Computed values

crystal	space group	system	measured	method	remark	result
GeSiC2	P-4m2	at 8 GPa	-	PBEsol	-	directionally averaged long-wavelength refractive index 2.726
ordered Mg0.5Zn0.5Se	R3m	-	-	PBEsol	-	directionally averaged long-wavelength refractive index 2.457
LiTaSe3	R3c	-	-	EV93	doubtful	directionally averaged long-wavelength refractive index 3.856
Be2Al2Si2P5N	P1	-	-	r2SCAN+D3(BJ)	-	directionally averaged long-wavelength refractive index 2.922
CsLiCdSe2	I-4m2	-	-	PBEsol	-	directionally averaged long-wavelength refractive index 2.318
BeAgVO4	I-4	-	-	PBEsol	-	directionally averaged long-wavelength refractive index 2.154
CsNaLi2Te2	P4mm	-	-	PBEsol	-	directionally averaged long-wavelength refractive index 2.170
CdAlPSe	R3m	-	-	PBEsol	-	directionally averaged long-wavelength refractive index 2.832
Ba2TeCl2	P-3m1	-	-	PBEsol	-	directionally averaged long-wavelength refractive index 2.046; signed birefringence (n_ε − n_ω) -0.083
Sr3BSbO3	P63/mmc	-	-	PBEsol	-	directionally averaged long-wavelength refractive index 2.300; signed birefringence (n_ε − n_ω) -0.081
Cs3RbPd2TeSe3	P1	-	-	r2SCAN	-	directionally averaged long-wavelength refractive index 2.443
KYTe2	P-3m1	-	-	PBEsol	-	directionally averaged long-wavelength refractive index 2.620
MgGeN2	I-42d	-	-	PBEsol	-	directionally averaged long-wavelength refractive index 2.266; signed birefringence (n_ε − n_ω) 0.087
wurtzite GaN	P63mc	+3% biaxial strain in the (11-20) plane	unstrained GaN (wurtzite, P63mc): refractive index 2.5 (298 K, near band gap energy)	r2SCAN	-	directionally averaged long-wavelength refractive index 2.385
ordered AlP0.8Sb0.2	I-4	-	-	PBEsol	-	directionally averaged long-wavelength refractive index 3.051
Li4SrAs2	R-3m	-	-	PBEsol	-	directionally averaged long-wavelength refractive index 2.931
SrCaNCl	R3m	-	-	PBEsol	-	directionally averaged long-wavelength refractive index 2.196
AlGa5N6	R3	-	-	PBEsol	-	directionally averaged long-wavelength refractive index 2.361; signed birefringence (n_ε − n_ω) 0.038
CsAuS2	P4/mbm	-	-	PBEsol	-	directionally averaged long-wavelength refractive index 2.494
Ba3S2Te	P-3m1	-	-	PBEsol	-	directionally averaged long-wavelength refractive index 2.360
CsLuO2	P63/mmc	-	-	PBEsol	-	directionally averaged long-wavelength refractive index 2.087; signed birefringence (n_ε − n_ω) -0.046
Lu2YAlO6	R-3	-	-	PBEsol	-	directionally averaged long-wavelength refractive index 2.054; signed birefringence (n_ε − n_ω) -0.157
RbKCdO2	I4mm	-	-	PBEsol	-	directionally averaged long-wavelength refractive index 1.809
Ca4GeSe5	I4	-	-	PBEsol	-	directionally averaged long-wavelength refractive index 2.750; signed birefringence (n_ε − n_ω) 0.148